First-principles data

With vdW-DF2, we obtain for atomic chlorine adsorbed on the clean (111) facet of Cu (adsorbate loading of 1.14 per nm²) (remark: the same calculation in r2SCAN+rVV10 missed its lab check) an electronic adsorption energy ΔE_ads, exothermic negative of -2.92 eV and an E_ads (vs. ½ Cl2) of -1.79 eV. Calculations on Mg(EtCp)2 adsorbed on α-cristobalite SiO2(101) with 4.9 single silanols per nm² (coverage 0.61 per nm², intact) with HSE06-D3//r2SCAN+rVV10 (remark: the same calculation in r2SCAN+rVV10 missed its lab check) yield an electronic adsorption energy ΔE_ads, exothermic negative of -0.99 eV. Calculations on RuH2(PF3)4 on CsCl-structured RuSi(110), mixed Ru/Si termination with r2SCAN+rVV10//rev-vdW-DF2 (remark: the same calculation in rev-vdW-DF2 missed its lab check) yield an adsorbate binding energy (negative = attractive) of -1.14 eV and an energy of formation from Ru(s), HF(g), PH3(g) and H2(g) of -9.92 eV. Calculations on InMe3 adsorbed on 4H-SiC(0001), with one OH on each top Si atom (adsorbed without dissociation, 1.02/nm²) with HSE06-D3//r2SCAN+rVV10 (remark: not checked against measurements; an idealized termination) yield an electronic adsorption energy ΔE_ads, exothermic negative of -0.70 eV. Calculations on XeF2 on the wurtzite ZnO(10-10) facet, hydroxylated with 3.0 terminal and 3.0 bridging OH per nm² and carrying 3.0 H2O per nm² (adsorbed without dissociation, 0.75/nm²) with HSE06-D3//r2SCAN+rVV10 (remark: not checked against measurements; at best metastable, as a reacted form is lower in r2SCAN+rVV10) yield an electronic adsorption energy ΔE_ads, exothermic negative of -0.44 eV. With r2SCAN+rVV10, we obtain for SF6 adsorbed on fluorinated monoclinic HfO2(001) with 7.6 bridging F per nm² (adsorbed without dissociation, 0.95/nm²) (remark: not checked against measurements; one of several forms of this termination; the surface is metastable, as it has a lower form) an electronic adsorption energy ΔE_ads, exothermic negative of -0.43 eV. Calculations on Mo(CO)6 adsorbed on Mo(110) precovered with 9.1 CO per nm² (1.75 nm² cell) with RPBE//rev-vdW-DF2 (remark: the same calculation in rev-vdW-DF2 missed its lab check on clean surfaces) yield an adsorbate binding energy (negative = attractive) of 1.01 eV and a coverage-induced change in adsorption energy from the clean surface (positive if weaker) of 3.06 eV. With rev-vdW-DF2, we obtain for GaCl3 on p(2×2)-O/Ir(111), 0.25 ML O in fcc hollows (adsorbed without dissociation, 0.98/nm²) (remark: not checked against measurements; counts from the monomer, though the vapour can be largely dimers; at best metastable, as a reacted form is lower in r2SCAN+rVV10) an electronic adsorption energy ΔE_ads, exothermic negative of -1.55 eV. With HSE06-D3//r2SCAN+rVV10, we obtain for SiCl4 on OH-terminated Si(111), all top-layer Si dangling bonds capped by OH (adsorbed without dissociation, 0.87/nm²) (remark: not checked against measurements; an idealized termination) an electronic adsorption energy ΔE_ads, exothermic negative of -0.40 eV. Calculations on clean monoclinic ZrO2(-111) substrate after AlCl3 adsorption (adsorbed without dissociation, 0.75/nm²) with r2SCAN+rVV10 (remark: not checked against measurements; counts from the monomer, though the vapour can be largely dimers; at best metastable, as a reacted form is lower in r2SCAN+rVV10) yield an electronic adsorption energy ΔE_ads, exothermic negative of -3.50 eV. Calculations on SiH3N(C(CH3)(NCH3))(CH3) at the Ni/Si-terminated NiSi(111) surface with optB88-vdW//rev-vdW-DF2 (remark: the same calculation in rev-vdW-DF2 missed its lab check; some starts fell apart, so it may be short-lived) yield an adsorbate binding energy (negative = attractive) of -2.29 eV and a formation energy relative to CH4(g), NH3(g), SiH4(g) and H2(g) of 1.88 eV. Calculations on HCOOH adsorbed on Ru(10-11) with RPBE//rev-vdW-DF2 (remark: the same calculation in rev-vdW-DF2 missed its lab check) yield an adsorbate binding energy (negative = attractive) of 0.00 eV and a formation energy E_f with respect to gaseous H2O, CH4 and H2 of 2.13 eV. Calculations on C2H4 adsorbed on a bare NiAl(110) slab (adsorbed without dissociation, 1.08/nm²) with vdW-DF2 (remark: the same calculation in r2SCAN+rVV10 missed its lab check) yield an electronic adsorption energy ΔE_ads, exothermic negative of -0.18 eV. Calculations on HNMe2 adsorbed on fluorinated rutile TiO2(110), with 5.2 terminal F and 5.2 bridging F per nm² (coverage 0.87 per nm², intact) with r2SCAN+rVV10 (remark: not checked against measurements; depends on the slab's thickness; the surface is metastable, as it has a lower form) yield an electronic adsorption energy ΔE_ads, exothermic negative of -0.90 eV. Calculations on Ta(NtBu)(NEt2)3 adsorbed on bare bixbyite Y2O3(111) (adsorbed without dissociation, 0.52/nm²) with r2SCAN+rVV10 (remark: not checked against measurements) yield an electronic adsorption energy ΔE_ads, exothermic negative of -2.90 eV. Calculations on SiH2(NEt2)2 adsorbed on hydroxylated α-Al2O3(0001), with 15.3 bridging OH per nm² (coverage 0.73 per nm², intact) with RPBE-D3//r2SCAN+rVV10 (remark: not checked against measurements) yield an electronic adsorption energy ΔE_ads, exothermic negative of -0.94 eV. Calculations on CO on an unsupported h-BN monolayer (adsorbed without dissociation, 0.74/nm²) with rev-vdW-DF2//r2SCAN+rVV10 (remark: not checked against measurements) yield an electronic adsorption energy ΔE_ads, exothermic negative of -0.11 eV. With optB88-vdW//rev-vdW-DF2, we obtain for Rh(Me-amd)(CO)2 adsorbed on Rh(111) precovered with 23.5 B per nm² (1.57 nm² cell, Me-amd: N,N'-dimethylacetamidinate) (remark: the same calculation in rev-vdW-DF2 missed its lab check on clean surfaces; the surface itself rearranges; an adsorbed state may be short-lived; the layer has a lower arrangement that the search missed; the search may have missed a lower arrangement of the layer) an adsorbate binding energy (negative = attractive) of -2.68 eV. With rev-vdW-DF2//r2SCAN+rVV10, we obtain for NO at the β-Si3N4(0001) surface with F and NH densities of 6.0 and 6.0 per nm² (adsorbed without dissociation, 0.67/nm²) (remark: not checked against measurements) an electronic adsorption energy ΔE_ads, exothermic negative of -0.18 eV. With RPBE//rev-vdW-DF2, we obtain for CH3* on Si-terminated IrSi(011) (setting with b < a < c) (remark: the same calculation in rev-vdW-DF2 missed its lab check) an adsorbate binding energy (negative = attractive) of -2.30 eV and a formation energy relative to CH4(g) and H2(g) of 0.07 eV. Calculations on the BF3/Si0.5Ge0.5(100) adsorption system, clean p(2×2) substrate with buckled dimers (adsorbed without dissociation, 0.82/nm²) with rev-vdW-DF2//r2SCAN+rVV10 (remark: the same calculation in r2SCAN+rVV10 missed its lab check; one random arrangement of the alloy; at best metastable, as a reacted form is lower in r2SCAN+rVV10) yield an electronic adsorption energy ΔE_ads, exothermic negative of -0.25 eV. Calculations on CF2 adsorbed on Ge(100)-(2×1), with one H on each dimer atom (coverage 0.78 per nm², intact) with RPBE-D3//r2SCAN+rVV10 (remark: not checked against measurements; at best metastable, as a reacted form is lower in r2SCAN+rVV10) yield an electronic adsorption energy ΔE_ads, exothermic negative of -0.28 eV. With r2SCAN+rVV10//rev-vdW-DF2, we obtain for CH2NH on the Al/Co-terminated (110) surface of CoAl (remark: the same calculation in rev-vdW-DF2 missed its lab check; the slab's lower magnetic state isn't used) an adsorbate binding energy (negative = attractive) of -2.37 eV and a formation energy E_f with respect to gaseous CH4, NH3 and H2 of 0.31 eV. With vdW-DF2, we obtain for distorted cubic TaN(100), bare, with adsorbed OH (adsorbed without dissociation, 0.65/nm²) (remark: the same calculation in r2SCAN+rVV10 missed its lab check; the thin slab distorts; the surface is metastable, as it has a lower form) an electronic adsorption energy ΔE_ads, exothermic negative of -4.48 eV. Calculations on Co(0001) with adsorbed SiF4 and no other surface species or termination layer (adsorbed without dissociation, 1.19/nm²) with rev-vdW-DF2 (remark: the same calculation in r2SCAN+rVV10 missed its lab check) yield an electronic adsorption energy ΔE_ads, exothermic negative of -0.20 eV. With vdW-DF2, we obtain for hexafluorobutadiene adsorbed on TiN(111), with a full layer of O in the places of the next N (adsorbed without dissociation, 1.08/nm²) (remark: not checked against measurements; an idealized termination) an electronic adsorption energy ΔE_ads, exothermic negative of -0.44 eV. Calculations on SiH2Cl2* on TiSi2(131) (C54 phase, Si/Ti termination, cell with a < b < c) with r2SCAN+rVV10//rev-vdW-DF2 (remark: the same calculation in rev-vdW-DF2 missed its lab check; some starts fell apart, so it may be short-lived) yield an adsorbate binding energy (negative = attractive) of -1.66 eV and a formation energy E_f with respect to gaseous HCl, SiH4 and H2 of -3.33 eV. Calculations on imidazole adsorbed on diamond(100)-(2×1), with one H on each dimer atom (coverage 0.99 per nm², intact) with rev-vdW-DF2//r2SCAN+rVV10 (remark: not checked against measurements) yield an electronic adsorption energy ΔE_ads, exothermic negative of -0.32 eV. With r2SCAN+rVV10//rev-vdW-DF2, we obtain for TiBr3/Al3Ti(110) (Al-terminated) (remark: the same calculation in rev-vdW-DF2 missed its lab check; may include the slab's own magnetism; the program warned about an electronic state) an adsorbate binding energy (negative = attractive) of -2.78 eV and a formation energy referenced to solid Ti and gas-phase HBr and H2 of -5.92 eV. With vdW-DF2, we obtain for Ni(111) with adsorbed CO2 and no other surface species or termination layer (adsorbed without dissociation, 1.20/nm²) (remark: the same calculation in r2SCAN+rVV10 missed its lab check) an electronic adsorption energy ΔE_ads, exothermic negative of 0.51 eV. Calculations on SiH3CH3 adsorbed on Si-terminated MnP-type RhSi(011) (axes b < a < c) with RPBE//rev-vdW-DF2 (remark: the same calculation in rev-vdW-DF2 missed its lab check) yield an adsorbate binding energy (negative = attractive) of 0.17 eV and a formation energy E_f with respect to gaseous CH4, SiH4 and H2 of 0.49 eV. With rev-vdW-DF2, we obtain for SiH3OC(CH3)(CHC(CH3)(O)) adsorbed on Si-terminated CoSi2(111) (remark: this method missed its lab check; a lower, chelated state may have been missed) an adsorbate binding energy (negative = attractive) of -1.13 eV and a formation energy relative to CH4(g), H2O(g), SiH4(g) and H2(g) of 4.02 eV.